First-principles data

| Compound | Space group | Case | Method | Remark | Calculated BGN [eV] | Valence band maximum relative to that of the perfect crystal [eV] | Conduction-band-edge shift with respect to the defect-free crystal, ΔE_CBM [eV] |
|---|---|---|---|---|---|---|---|
| CSi | P6_3mc | (4,3) stacking fault on (0001), 6H polytype, Zhdanov numbers counted towards the Si face, repeated every 48 Å | r²SCAN | not checked against measurements | 0.174 | 0.001 | -0.173 |
| SZn | P6_3mc | deformation-type intrinsic stacking fault (I2) on (0001), repeated every 50 Å | TASK on r2SCAN geometries | not checked against measurements | 0.020 | 0.000 | -0.021 |
| InP | F-43m | (110) APB, after sliding sideways from the ideal structure, under 3% compressive strain along the plane's normal, counting the work against that constant stress, repeated every 28 Å | TASK on r2SCAN geometries | not checked against measurements | 0.495 | 0.423 | -0.073 |
| AlN | F-43m | antiphase boundary on (110), after sliding sideways from the ideal structure, repeated every 30 Å | TASK on r2SCAN geometries | not checked against measurements | 3.694 | 2.839 | -0.855 |
| CdS | F-43m | twin lamella with a thickness of 3d (d = interplanar spacing) on (111), both faces together, repeated every 51 Å | r²SCAN | not checked against measurements; a shift away from the gap comes only from the repetition | -0.005 | 0.005 | 0.010 |